Simulation summary

Within ωB97M-V//ωB97X-D3(BJ), gaseous iPrCp (name: isopropylcyclopentadienyl radical) (remark: not checked against measurements; spin-contaminated) is found to have an ionisation energy (vertical) of 7.85 eV.